r2SCAN predicts that SrMgInAl2 intermetallic (space group Imm2) has an indium 5s occupation number per atom of 1.3, an indium 5s band centre (filled states only, Fermi level at zero) of -6.09 eV, an indium 5p occupation number per atom of 2.9, an indium 5p band centre (filled states only, Fermi level at zero) of -2.29 eV, an aluminum 3p occupation number per atom of 2.7 and an aluminum 3p band centre (filled states only, Fermi level at zero) of -2.59 eV.